At the PBEsol level, Fe₂LaP₂ (I4/mmm) shows a magnetic moment per atom of 0.0 μ_B/atom.